amorphous Zr64Y36 oxide / r2SCAN+rVV10 (remark: a learned potential made the glass) / harmonic lattice specific heat CV at 500 K 0.532 J/g·K / harmonic lattice specific heat CV at 600 K 0.548 J/g·K